DFT results

PET-MAD-S 1.6 (machine-learned potential) gives monoclinic Al4Cu2Ti3 (0 0 1) (C2/m) (13.5 Å thick layer) a γ_surf of 1.79 J m-2.
PET-OMat-S (machine-learned potential) gives tetragonal Ni4Pd4Rh (1 0 0) (I4/mmm) (7.9 Å thick layer) a γ_surf of 1.77 J m-2.
PET-OMat-S (machine-learned potential) gives tetragonal Bi2NiO6 (0 0 1) (P42/mnm) (14.7 Å thick layer) a γ_surf of 1.61 J m-2.
GGA-PBEsol predicts that orthorhombic Mn3Si (1 0 0) (Pmmn) (4.1 Å thick layer) (remark: doubtful) has a γ_surf of 2.31 J m-2.
DFT-LDA predicts that monoclinic Al6Ti (1 0 0) (C2/m) (14.2 Å thick layer) (remark: doubtful: it includes the strain energy of another functional's geometry) has a γ_surf of 1.04 J m-2.
PET-OMat-S (machine-learned potential) gives cubic InNiTiZn (1 1 0) (F-43m) (8.7 Å thick layer) a γ_surf of 1.05 J m-2.
N12 predicts that monoclinic Ag5Cu (0 1 0) (Cm) (8.5 Å thick layer) (remark: doubtful: it includes the strain energy of another functional's geometry) has a γ_surf of 1.06 J m-2.
MACE-MPA-0 (machine-learned potential) predicts that tetragonal CoRu2Sc3 (1 0 1) (P4/mmm) (11.9 Å thick layer) has a γ_surf of 2.01 J m-2.
HSE predicts that orthorhombic PtSSn (1 0 0) (Pca21) (9.2 Å thick layer) has a γ_surf of 1.06 J m-2.
PET-OMAD-S (machine-learned potential) gives orthorhombic GePt2Sn (1 0 0) (Pmmn) (7.9 Å thick layer) a γ_surf of 1.11 J m-2.
HSE predicts that orthorhombic In3MgSn2 (0 1 0) (Cmmm) (14.3 Å thick layer) (remark: doubtful: it includes the strain energy of another functional's geometry) has a γ_surf of 0.34 J m-2.
HSE predicts that the (100) surface of MgMnSi (P4/nmm) (5.7 Å film) (remark: doubtful: it includes the strain energy of another functional's geometry) has a γ_surf of 1.20 J m-2.
r²SCAN gives the (110) surface of Ba2MgBi2 (Cmc21) (14.4 Å film) a γ_surf of 0.66 J m-2.
MACE-MPA-0 (machine-learned potential) gives double perovskite La2MgO6Pt (0 1 0) (11.3 Å thick layer) a γ_surf of 1.22 J m-2.
DFT-LDA gives monoclinic CuInY4 (0 1 0) (P21/m) (3.5 Å thick layer) (remark: doubtful: it includes the strain energy of another functional's geometry) a γ_surf of 1.40 J m-2.
MACE-MPA-0 (machine-learned potential) predicts that orthorhombic PPdSc (0 0 1) (Pnma) (11.2 Å thick layer) has a γ_surf of 1.63 J m-2.
rMS-RPBEl gives tetragonal Co2ScTi (1 1 0) (P4/mmm) (8.4 Å thick layer) (remark: doubtful: it includes the strain energy of another functional's geometry) a γ_surf of 1.97 J m-2.
HSE gives the (010) surface of In5P2As2Sb (Cm) (6.5 Å film) a γ_surf of 0.58 J m-2.
MACE-MPA-0 (machine-learned potential) gives trigonal Cd6S2Se3Te (10-10) (P31m) (19.3 Å thick layer) a γ_surf of 0.24 J m-2.
r2SCAN+D4 gives monoclinic Al3BNP3 (0 1 0) (Cm) (3.5 Å thick layer) a γ_surf of 0.58 J m-2.
r2SCAN+rVV10 predicts that cubic AsCoTe (0 0 1) (P213) (8.9 Å thick layer) has a γ_surf of 1.09 J m-2.
PET-OMat-S (machine-learned potential) predicts that C49 Si2Ti (1 1 0) (10.2 Å thick layer) has a γ_surf of 1.81 J m-2.
rev-vdW-DF2 predicts that orthorhombic CoNiPt2 (1 1 0) (Pmm2) (8.6 Å thick layer) (remark: doubtful: it includes the strain energy of another functional's geometry) has a γ_surf of 2.02 J m-2.
GAM predicts that orthorhombic Cr4N (0 1 0) (Fdd2) (9.2 Å thick layer) (remark: doubtful: it includes the strain energy of another functional's geometry) has a γ_surf of 3.16 J m-2.
PET-OMat-S (machine-learned potential) gives tetragonal AuBi2Sm (1 0 0) (P4/nmm) (4.6 Å thick layer) a γ_surf of 0.40 J m-2.
BLYP gives trigonal NiSb2Sn (11-20) (P3m1) (6.1 Å thick layer) a γ_surf of 0.27 J m-2.
Stillinger-Weber (force field) gives the (010) surface of Cd4S3Se (Pmn21) (14.4 Å film) a γ_surf of 0.75 J m-2.
optPBE-vdW predicts that the (0001) surface of Ba3MnN3 (P63/m) (13.6 Å film) (remark: doubtful: it includes the strain energy of another functional's geometry) has a γ_surf of 0.56 J m-2.
r2SCAN+D3(BJ) predicts that tetragonal PtTe4Y5 (1 1 0) (I4/mmm) (11.9 Å thick layer) has a γ_surf of 0.67 J m-2.
EAM (force field) predicts that trigonal AgCu2Pd3 (10-10) (P-3m1) (7.1 Å thick layer) has a γ_surf of 1.55 J m-2.
GGA-PBEsol gives tetragonal CuFePd2 (1 0 0) (I4/mmm) (9.7 Å thick layer) a γ_surf of 2.06 J m-2.
MS0 gives orthorhombic AsTaTe (0 0 1) (Immm) (6.4 Å thick layer) (remark: doubtful: it includes the strain energy of another functional's geometry) a γ_surf of 1.15 J m-2.